First-principles data

| Compound | Symmetry | System | Method | Remark | Result | lab value |
|---|---|---|---|---|---|---|
| Fe4Co5Al3 | Imm2, #44 | - | HSE | doubtful | ΔH_mix relative to Fe3Al (Fm-3m) and Co3Al (Fm-3m) -155.9 meV atom⁻¹ | - |
| GaAlAsSb | P2/m | - | r²SCAN | - | length of lattice vector a 7.285 Å; lattice parameter b 4.204 Å; unit cell dimension c 7.351 Å; crystal density 4.580 g/cc; mean NN distance 2.533 Å; mean interatomic distance between aluminum and its 4 nearest neighbouring atoms 2.578 Å | - |
| ZnO(1 0 0) surface | I4/m, #87 | 8.2 Å slab | GGA-PBEsol | - | ionization potential (IP) 5.68 eV | ZnO (P63mc): ionisation energy = 7.47 eV |
| BaMgAu | P4/nmm | (101) surface, 11.9 Å film | HSEsol | doubtful: it includes the strain energy of another functional's geometry | surface formation energy 0.67 J m⁻² | - |
| Rb2ThSnS4 | P2/m, #10 | substitutional strontium on the rubidium site (site 2 of 2), sublattice concentration 1/8 | GGA-PBEsol | - | energy of substitution -0.07 eV | - |
| TbB6 | Pm-3m, #221 | substitutional lanthanum on the terbium site, sublattice concentration 1/4 | optPBE-vdW | - | D(E) averaged from about 0.4 eV below to about 0.4 eV above EF 0.604 states/eV per atom; degree of spin polarisation around EF -82.20 %; total magnetization of the cell 16.42 Bohr magnetons; maximum atom-resolved spin moment 5.443 Bohr magnetons | - |
| Ta3V2C5 | R-3m, #166 | neutral vacancy on the carbon sublattice (next to 6 V), 40-atom simulation cell | r²SCAN | - | D(E) averaged from about 0.4 eV below to about 0.4 eV above EF 0.418 states/eV per atom | - |
| Co3Pt | I4/mmm, #139 | neutral vacancy on the platinum sublattice, 32-atom simulation cell | r2SCAN+rVV10 | - | D(E) averaged from about 0.4 eV below to about 0.4 eV above EF 0.815 states/eV per atom; degree of spin polarisation around EF -70.14 %; total magnetization of the cell 49.64 Bohr magnetons; maximum atom-resolved spin moment 2.096 Bohr magnetons | - |
| YSc5Ga2O2 | Amm2 | - | r²SCAN | - | mean interatomic distance between scandium and its 2 nearest neighbouring atoms 2.260 Å | - |
| Fe3Ga2 | R-3m, #166 | - | OFR2 | doubtful: it includes the strain energy of another functional's geometry | enthalpy of formation -0.10 eV atom⁻¹ | - |
| FeF2 | - | (001) thin film, roughly 10 Å in thickness, outermost F sites occupied by Cl | HSE12s | doubtful: the result may owe much to the strain of another method's geometry | CBM depth below vacuum 3.28 eV | - |
| MgPd14In | P4/mmm, #123 | neutral vacancy on the palladium sublattice (site 1 of 5), 32-atom simulation cell | r²SCAN | - | average outward breathing displacement of the defect's nearest neighbours -0.038 Å; largest atomic shift in the host crystal 0.049 Å | - |
| Ba2Zn2AsSbF2 | P4mm | Ga substituting for Zn, 1 in 8 | PET-OMAD-S (machine-learned potential) | - | energy of substitution 0.22 eV | - |
| Rb2NbBr4I2 | I4/mmm, #139 | neutral vacancy on the rubidium sublattice, 36-atom simulation cell | r²SCAN | doubtful: a missing or small moment may come from starting with too little spin, or none | D(E) averaged from about 0.4 eV below to about 0.4 eV above EF 0.755 states/eV per atom | - |
| D019 Ti3Sn | - | substitutional lead on the tin site, Pb doping level: 25% | r2SCAN+rVV10 | - | D(E) averaged from about 0.4 eV below to about 0.4 eV above EF 1.112 states/eV per atom | - |
| ordered Zr0.5Ti0.5Si2(0 1 0) surface | P-1, #2 | 5.0 Å slab | PET-OMat-S (machine-learned potential) | - | surface formation energy 1.45 J m⁻² | - |
| ordered Hf0.5Ti0.25Zr0.25O2 | I-4, #82 | - | revTPSS | doubtful: it includes the strain energy of another functional's geometry | enthalpy of formation -3.38 eV atom⁻¹ | - |
| Mn3Ru2CoAs3(0 1 0) surface | Amm2, #38 | 11.0 Å slab | PBEsol+DMFT | - | calculated electronic band gap 0.00 eV | - |
| MgSc2MoO6 | R3 | - | r2SCAN+rVV10 | - | maximum atom-resolved spin moment 1.224 Bohr magnetons | - |
| Ti4Mn3Rh | Pmmm | - | r²SCAN | doubtful | length of lattice vector a 3.015 Å; lattice parameter b 4.305 Å; unit cell dimension c 8.448 Å | - |
| RhPtPdSn | Pmmm | neutral Pd-on-Pt antisite, 32-atom cell, from the pure elements | r2SCAN+SOC | doubtful: it includes the strain energy of another functional's geometry | formation enthalpy -0.01 eV | - |
| TaCoNi2 | I-4m2, #119 | - | SevenNet-l3i5 (machine-learned potential) | - | frequency of the lowest Γ-point optical mode (negative values denote imaginary frequencies) 137.5 cm-1 | - |
| ordered YCu2Al0.5Ga1.5 | Amm2, #38 | - | PET-OMAD-S (machine-learned potential) | - | polycrystalline transverse sound velocity 2.207 km/s; ΘD (elastic) 289.1 K | - |
| NaOsO3(1 0 0) surface | Pnma, #62 | 8.0 Å slab | GGA-PBEsol | - | workfunction 4.68 eV | - |
| TaRh3(0001) surface | R-3m, #166 | 4.4 Å slab | r2SCAN+SOC | - | workfunction 4.87 eV | - |
| Hf2TaS4Se2 | C2/m, #12 | isolated sheet, layer count 4 | SCAN+rVV10 | - | workfunction 5.25 eV | - |
| CoPtCu | I4mm, #107 | - | GGA-PBEsol | - | D(E) averaged from about 0.2 eV below to about 0.2 eV above EF 0.916 states/eV per atom; mean carrier speed at the Fermi energy 3.377 10⁵ m/s; degree of spin polarisation around EF -61.30 %; G_VRH 95.95 GPa; aggregate Young's modulus Y (VRH) 251.1 GPa; C11 384.0 GPa | - |
| In6P5As | Pmm2 | Ru substituting for In (site 4 of 4), 1 in 12 | r²SCAN | - | length of lattice vector a 4.183 Å; lattice parameter b 12.45 Å; unit cell dimension c 5.898 Å; average bond length at the dopant site (4 nearest neighbors) 2.326 Å; relative change in volume per atom -2.281 % | - |
| Cs3RhF6 | R-3, #148 | - | rMGGAC | - | calculated widest DOS gap near the Fermi level EF 3.259 eV; calculated electronic gap between occupied and empty levels 3.259 eV | - |
| Ca4Rh3H12 | Im-3m, #229 | substitutional fluorine on the hydrogen site (1-fold site), sublattice concentration 1/24 | r²SCAN | - | energy of substitution -3.75 eV | - |
| Sc6In2N(1 1 1) surface | Fm-3m, #225 | 5.1 Å slab | r2SCAN+SOC | - | workfunction 4.01 eV | - |
| HfTiAuN | Cmcm | (001) surface, 8.6 Å film | r²SCAN | - | surface formation energy 1.87 J m⁻² | - |